Calculated properties

monoclinic C₄HN₅ in P2₁/c, +2.4% biaxial strain in (010), no Poisson relaxation / r2SCAN+rVV10 / conduction-band effective mass: 2.90 m0
tetragonal Fe₂CoNi₉ in P4/mmm / MEAM (force field) (remark: without LO-TO splitting) / maximum zone-center phonon frequency (no LO-TO splitting): 308 cm^-1